Y10BC [C2/m, monoclinic] by SevenNet-l3i5 (machine-learned potential) (remark: doubtful: the cell and its end members may not have kept one structure) => alloy formation enthalpy from the R-3m parent compounds Y5C and Y5B -10.11 meV per atom